Computed values

| Compound | Space group | System | Theory | Remark | Result |
|---|---|---|---|---|---|
| VNbSe4 | Cmmm, No. 65 | +1% equibiaxial strain in (001) | PBE | - | density of states within about 0.2 eV of the Fermi energy 0.727 states/eV per atom; spin polarization near E_F 17.24 %; largest local magnetic moment (spin contribution) 0.642 Bohr magnetons |
| ScTaO4 | Pnc2, No. 30 | - | MACE-MPA-0 (machine-learned potential) | - | polycrystalline shear modulus in the Voigt-Reuss-Hill approximation 70.26 GPa; polycrystalline Young's modulus (Hill) 184.0 GPa |
| YScIn2N4 | Cm | +3% shear strain between [001] and [010] | HSE06 | - | theoretical direct band gap 2.276 eV |
| ordered Sc0.6In0.4N | I4/mmm, No. 139 | - | PBEsol | - | mean atomic volume 11.7 Å3/atom |
| BeGa2O4 | P2_1/m, No. 11 | +2.4% equibiaxial strain in (001) | HSE06@PBE | - | theoretical band gap E_g 4.19 eV |
| LiBiO3 | C2/c, No. 15 | - | MACE-MPA-0 (machine-learned potential) | - | heat of formation -1.34 eV per atom |
| Ag2Se | Fm-3m, No. 225 | -1.2% equibiaxial strain in (001) | PET-OMAD-S (machine-learned potential) | - | total energy per atom referenced to zero strain -0.418 meV/atom; average of the two in-plane principal stresses (tension taken as positive) 0.260 GPa |
| Be12Pt | I4/mmm, No. 139 | +0.75% uniaxial strain parallel to [001] | r2SCAN | - | mean atomic volume 8.5 Å3/atom |
| TlBiSe2 | R-3m | +1% biaxial strain in the (0001) plane | PBEsol | - | total energy per atom referenced to zero strain 1.089 meV/atom; average of the two in-plane principal stresses (tension taken as positive) 0.646 GPa |
| EuCd2PSb | P3m1 | - | MACE-MPA-0 (machine-learned potential) | - | frequency of the lowest Γ-point optical mode (negative values denote imaginary frequencies) 58.81 cm⁻¹ |
| Hf2ZrTiO8 | Pm, No. 6 | -1.2% uniaxial strain parallel to [001] | PBEsol | - | mean atomic volume 11.0 Å3/atom |
| Sn2Zn3O5 | Imm2 | - | SevenNet-l3i5 (machine-learned potential) | - | bulk modulus 73 GPa |
| PbSi4C4Sn | P3m1, No. 156 | - | rev-vdW-DF2 | - | mean atomic volume 14.9 Å3/atom |
| MoReS3Se | P3m1, No. 156 | - | LDA | doubtful: it includes the strain energy of another functional's geometry | heat of formation -0.67 eV per atom |
| Zr3NbO8 | R-3m | - | PBEsol | - | ρ_calc 6.423 g/cc; average nearest-neighbor distance 2.167 Å; unit-cell parameter a 3.565 Å; c 34.86 Å; average distance from the Nb site to its 8 nearest neighbors 2.151 Å |
| PtNiGe2 | Pmc2_1, No. 26 | (001)-plane biaxial strain: -2.4%, cell clamped out of plane | LAK | - | density of states within about 0.2 eV of the Fermi energy 0.243 states/eV per atom |